Computed values

Crystal  System  Functional  Remark  Result
the reaction cyclo[C(CH3)(SiCl3)CHCHCHCH]* → (MeCp)* + SiCl3* on Si-terminated PtSi(011) (axes b < a < c)  -  optB88-vdW//rev-vdW-DF2  the same calculation in rev-vdW-DF2 missed its lab check; further bonds break past the saddle  activation barrier from the adsorbed reactant 1.91 eV; energy of the transition state relative to the gas-phase reactant 0.09 eV
gas-phase dissociation AsHEt → AsEt + H  -  PBE0-D3(BJ)//ωB97X-D3(BJ)  not checked against measurements  bond dissociation energy at 0 K 2.84 eV
InGaZnO4 (amorphous)  O atom (bonded to 2 In and 1 Ga; 2.86 Å from the defect) at an O vacancy holding two H (charge +2; as one H on metal and a hydroxyl; the missing O was bonded to 3 In and 1 Zn; nearest metals Zn at 1.7 Å, In at 2.2 Å, In at 2.3 Å, In at 2.5 Å and Zn at 3.0 Å)  r²SCAN  not checked against measurements; a learned potential made the glass; without the cell's charged background, about 0.2 eV higher per unit of positive charge; with the core hole its sign may differ  initial-state O 1s binding-energy shift (relative to its element's mean in the defect-free film) -0.70 eV; initial-state O 1s binding-energy shift (relative to the same atom without the defect) 0.09 eV
surface reaction MoCl5_ads → MoCl4_ads + Cl_ads on Mo(110) with 7.1 × 10¹⁴ cm⁻² of preadsorbed CH3  simulation cell of 1.12 nm² in the surface plane  rev-vdW-DF2  the layer rearranges into a higher form than its reference, and a lower one may exist  Mo-Cl distance in the transition state (breaking bond) 3.23 Å; magnitude of the transition state's imaginary frequency (rigid slab) 29 cm-1; net Bader charge on the adsorbate in the transition state -1.57 e; zero-point correction to the forward barrier -0.01 eV